Calculations on NiW₄ (#87) (-2% (001) biaxial strain) with r2SCAN yield a (001) out-of-plane strain of 2.603 %.
Calculations on ordered Sc₂Te₀.₇₅Se₂.₂₅ (#5) (+4.5% (010) biaxial strain) with HSE06 yield a theoretical bandgap energy of 1.27 eV.
With r2SCAN, we obtain for Ba3Au2Zn2P4 (P-3m1) (-2% biaxial strain in the (0001) plane) (remark: doubtful) an E_strained − E_unstrained of 8.618 meV atom⁻¹.
With SCAN, we obtain for Zn2AgS4 (Fd-3m) (remark: doubtful: it includes the strain energy of another functional's geometry) a ΔEf of -0.16 eV atom⁻¹.
Calculations on Rh₂Ta (#65) (-0.75% (100) biaxial strain) with PBEsol yield a cell volume per atom of 14.7 Å^3/atom.
Calculations on In₈Rh₄Pd₂SrBa (#10) with PBEsol (remark: without LO-TO splitting) yield a highest optical phonon frequency at Γ of 202 cm-1.
Calculations on GaAg₂Ca₃ (#123) with OFR2 yield a density of electronic states g(E) within roughly 0.2 eV on either side of the Fermi level of 0.601 states/eV per atom.
Calculations on RbNaBi2Ti4O12 (Amm2) with HSE06 yield a calculated density of 5.606 g/cm3, a mean NN distance of 1.954 Å, a lattice parameter a of 7.581 Å, a lattice parameter b of 7.559 Å, a unit-cell parameter c of 9.407 Å and an avg. NN distance at the Rb site (12 neighbors) of 2.964 Å.
Calculations on Nb₂Ta₂Ti₂C₃ (#12) with rSCAN (remark: doubtful: it includes the strain energy of another functional's geometry) yield a ΔEf of -0.68 eV atom⁻¹.
With MACE-MPA-0 (machine-learned potential), we obtain for Cr2FePtNi2 (P4mm) a ΔEf of 0.01 eV atom⁻¹.
With PBEsol, we obtain for CO₂ (#182) a calculated density of 2.781 g/cm3, a mean NN distance of 1.380 Å, a lattice parameter a of 4.081 Å, a unit-cell parameter c of 7.289 Å and an avg. NN distance at the C site (4 neighbors) of 1.388 Å. Experimentally, CO2 (solid, Pa-3) has a density of 1.568 g/cm³ (solid).
Calculations on Sn4SSe2Te (R3m) with LDA yield a cell volume per atom of 26.1 Å^3/atom.